Computed values

Ta6Cr7 (R-3m), on the lattice of W6Cr7 by TPSS -> D(E) averaged from about 0.4 eV below to about 0.4 eV above E$_{F}$ 0.864 states/eV per atom
trigonal Al$_{6}$Pt$_{3}$Ir (P3m1) by PET-OMat-S (machine-learned potential) -> single-crystal elastic constant C44 78.34 GPa
KLiAu2S2 (Amm2), -0.8% biaxial strain in the (001) plane by HSE06@PBE -> theoretical bandgap energy 2.73 eV
orthorhombic ordered Cd$_{0.25}$Zn$_{0.5}$Hg$_{0.25}$Se$_{0.5}$Te$_{0.5}$ (Cmm2), +6.75% shear, axes [010] and [100] by HSE06@PBE -> theoretical min. direct gap 0.863 eV
Ni2AsBr (P-4m2) by DFT (r2SCAN) (remark: without LO-TO splitting) -> ω$_{max}$(Γ) 328 cm^-1
cubic CuRu (Pm-3m), pressure: 12 GPa by DFT (PBE) -> cell volume per atom 12.3 Å³ per atom
GdAu2Sb2 (P21/m) by PBE+U -> unit cell dimension a 4.656 Å, unit-cell edge length b 4.558 Å, c-axis length 12.02 Å, interaxial angle β in the conventional cell 98.70 deg
trigonal V$_{2}$Si$_{3}$C$_{5}$ (P3m1) by MACE-MPA-0 (machine-learned potential) -> formation energy from the elements -0.06 eV atom⁻¹